PBEsol gives Mg3Ni2Sr in P6/mmm an incompressibility of 53 GPa. PET-MAD-S 1.6 (machine-learned potential) gives K4Hf3TiS8 in R-3m an incompressibility of 59 GPa. PET-MAD-S 1.6 (machine-learned potential) gives Na3Tl2Br5 in C2/m an incompressibility of 19 GPa. MACE-MPA-0 (machine-learned potential) gives AlMgNi2 in P4/mmm an incompressibility of 112 GPa. PET-MAD-S 1.6+D3(BJ) (machine-learned potential) predicts that In8As2PSb5 in Cm has an incompressibility of 50 GPa. PBEsol gives Pt2Sc3 in P-3m1 an incompressibility of 119 GPa. PET-OMAD-S (machine-learned potential) predicts that AgCu2Y6Zn3 in I4mm has an incompressibility of 66 GPa. MEAM (force field) gives Co2Fe7 in P-3m1 an incompressibility of 193 GPa. PET-OMat-S+D3(BJ) (machine-learned potential) gives Bi2S2Sb2Se3Te in Cm an incompressibility of 33 GPa. PET-OMAD-S (machine-learned potential) gives InAlGaP2As in C2 an incompressibility of 70 GPa. r²SCAN predicts that Zr6CN3 in C2 has an incompressibility of 183 GPa. r²SCAN gives GePbPd6Sc in P-6 an incompressibility of 134 GPa. PET-MAD-S 1.6 (machine-learned potential) gives CGe4Si2Sn3 in C2 an incompressibility of 74 GPa. PET-MAD-S 1.6 (machine-learned potential) gives BeCN2 in I-4m2 an incompressibility of 136 GPa. MACE-MPA-0 (machine-learned potential) predicts that CrTi5 in Cmmm has an incompressibility of 126 GPa. PBEsol gives Al4Co2CuRu in I4/mmm an incompressibility of 184 GPa. PBEsol gives Cd8S4SeTe3 in Cm an incompressibility of 50 GPa. PET-OMAD-S (machine-learned potential) predicts that InSn4Sr in Immm has an incompressibility of 39 GPa. MACE-MPA-0 (machine-learned potential) gives N2WZn in P6_3mc an incompressibility of 239 GPa. PBEsol predicts that Al3NiPt2 in P4/mmm has an incompressibility of 191 GPa. PBEsol gives Ge3Sc4 in I-43d an incompressibility of 89 GPa. PET-OMAD-S+D3(BJ) (machine-learned potential) predicts that HfZr3S8 in Cm has an incompressibility of 47 GPa. PET-OMat-S (machine-learned potential) predicts that MnRu3 in Pmmn has an incompressibility of 232 GPa. PET-OMat-S (machine-learned potential) predicts that Cu4GeNi2O10Si in Cm has an incompressibility of 111 GPa. PET-OMat-S (machine-learned potential) predicts that AgAl3Mn2 in P4/mmm has an incompressibility of 119 GPa. PBEsol predicts that Mg4SiGeO8 in P3m1 has an incompressibility of 115 GPa. MACE-MPA-0+D3(BJ) (machine-learned potential) gives ZrSiO4 in I41/amd an incompressibility of 209 GPa. Experimentally, it has a bulk modulus of 227.9 GPa (zircon, single crystal, 298 K, adiabatic, nonmetamict). PET-OMat-S (machine-learned potential) gives CoPt2Ni in Pmm2 an incompressibility of 199 GPa. PET-OMat-S (machine-learned potential) gives GeNbPd in Pnma an incompressibility of 175 GPa. EAM (force field) gives AlCo4CuNi6 in Imm2 an incompressibility of 155 GPa. SevenNet-0 (machine-learned potential) gives Pt2ScZn in I-4m2 an incompressibility of 162 GPa. SevenNet-l3i5 (machine-learned potential) gives BeCd2O3 in Cmc2_1 an incompressibility of 123 GPa.